With DFT-PBEsol, we obtain for americium monophosphide [R-3m] (remark: not the ground state) a ΔE_f of -1.26 eV/atom.
With HSE06+D3(BJ), we obtain for HfTi2S2Se4 [P3m1] (remark: doubtful: it includes the strain energy of another functional's geometry) a ΔE_f of -1.44 eV/atom.
With rVV10, we obtain for C18H10Te2 [P2_1/c] a ΔE_f of 0.02 eV/atom.
Calculations on SrIr2O6 [P-31m] with DFT-PBEsol (remark: doubtful) yield a ΔE_f of -1.33 eV/atom.